Calculated properties

According to r2SCAN meta-GGA, strontium digallide in #191 (spin-orbit: if heavy) has an electrical resistivity of a square nanowire 8 nm wide at 300 K (r2SCAN, with any SOC correction) of 39.1 μΩ-cm. According to r2SCAN meta-GGA, Cu6AlSi in Pmm2 (spin-orbit: if heavy) has an electrical resistivity of a square nanowire 8 nm wide at 300 K (r2SCAN, with any SOC correction) of 12.0 μΩ-cm. According to r2SCAN meta-GGA, calcium yttrium scandium nitride (Ca₄YScN₄) in #156 has an electrical resistivity of a square nanowire 8 nm wide at 300 K (r2SCAN, with any SOC correction) of 24.4 μΩ-cm, an electron transport relaxation time τ_tr at 300 K (Drude model, r2SCAN, incl. any SOC correction) of 95.0 fs, an electrical resistivity due to phonon scattering at 77 K in the Ziman approximation, using r2SCAN with any correction for spin-orbit interaction of 0.69 μΩ-cm, a plasma energy ħω_p calculated with r2SCAN, including any SOC shift of 2.44 eV, a (1/ρ)(dρ/dT) of the phonon-limited resistivity at 300 K in r2SCAN with any SOC correction of 0.424 % per K and a ρ_max/ρ_min over directions (r2SCAN, SOC-corrected where applicable) of 208.79. According to r2SCAN meta-GGA, Ti3Be7Si2 in C2 (spin-orbit: if heavy) has an electrical resistivity of a square nanowire 8 nm wide at 300 K (r2SCAN, with any SOC correction) of 82.6 μΩ-cm. At the r2SCAN meta-GGA level, Ti3Mo4C7 in R-3m (spin-orbit: if heavy) shows an electrical resistivity of a square nanowire 8 nm wide at 300 K (r2SCAN, with any SOC correction) of 74.9 μΩ-cm. According to r2SCAN meta-GGA, zirconium molybdenum nitride (Zr₂MoN₂) in #139 (spin-orbit: if heavy) has an electrical resistivity of a square nanowire 8 nm wide at 300 K (r2SCAN, with any SOC correction) of 22.6 μΩ-cm. According to r2SCAN meta-GGA, ZnGa3As4 in I-42m (spin-orbit: if heavy) has an electrical resistivity of a square nanowire 8 nm wide at 300 K (r2SCAN, with any SOC correction) of 56.4 μΩ-cm. At the r2SCAN meta-GGA level, NbCuGa2 in P4/mmm (spin-orbit: if heavy) shows an electrical resistivity of a square nanowire 8 nm wide at 300 K (r2SCAN, with any SOC correction) of 25.4 μΩ-cm.